Calculations on CsB3O5 [P212121] (at 300 K) with r2SCAN yield an isotopically pure lattice thermal conductivity of 1.5 W/(m K) and a heat capacity weighted anharmonic linewidth percent of frequency of 2.9.